Ti$_2$BeSi$_2$ in C2/m was studied in r2SCAN, where its modulus of rigidity equals 109 GPa and its Young modulus equals 263 GPa.
In2SbAs in P-4m2 was studied in r2SCAN+rVV10, where its modulus of rigidity equals 25 GPa and its Young modulus equals 64 GPa.
Y$_2$MgRh$_2$ in Immm was studied in r2SCAN, where its modulus of rigidity equals 32 GPa and its Young modulus equals 86 GPa.
Within r2SCAN, Li$_2$CuF$_4$ in Pc is found to have a modulus of rigidity of 28 GPa and a Young modulus of 73 GPa.
SrMg$_2$Cl$_6$ in P$\bar{3}$1m was studied in r2SCAN+rVV10, where its modulus of rigidity equals 16 GPa and its Young modulus equals 43 GPa.
Ni$_6$Zn$_5$Al in P2/m was studied in r2SCAN, where its modulus of rigidity equals 75 GPa and its Young modulus equals 196 GPa.
Within r2SCAN, magnesium aluminium oxide spinel is found to have a modulus of rigidity of 107 GPa and a Young modulus of 272 GPa. Measurements on it find a shear modulus of 108 GPa and a Young's modulus of 273 GPa (ceramic).
Within r2SCAN+rVV10, Nb$_5$Te$_2$ in I4/mmm is found to have a modulus of rigidity of 24 GPa and a Young modulus of 66 GPa.
Ca$_2$Pt$_2$Ge in C2/c was studied in r2SCAN, where its modulus of rigidity equals 38 GPa and its Young modulus equals 100 GPa.
tetradymite-type Bi$_2$Te$_2$Se was studied in r2SCAN+D4, where its modulus of rigidity equals 17 GPa and its Young modulus equals 42 GPa.
Within r2SCAN+rVV10, In$_2$SnBr$_6$ in R3 is found to have a modulus of rigidity of 4 GPa and a Young modulus of 11 GPa.
LiFe47Ge16 in I4/mmm was studied in r2SCAN, where its modulus of rigidity equals 73 GPa and its Young modulus equals 190 GPa.
Within r2SCAN, Fe$_2$Ni$_3$ in C2/m is found to have a modulus of rigidity of 74 GPa and a Young modulus of 197 GPa.
Within r2SCAN, DyTl3 in Pm-3m is found to have a modulus of rigidity of 19 GPa and a Young modulus of 52 GPa.
TbNiGe in Pnma was studied in r2SCAN, where its modulus of rigidity equals 61 GPa and its Young modulus equals 156 GPa.
Within r2SCAN, Ba$_2$Co$_3$O$_8$ in R$\bar{3}$m is found to have a modulus of rigidity of 41 GPa and a Young modulus of 110 GPa.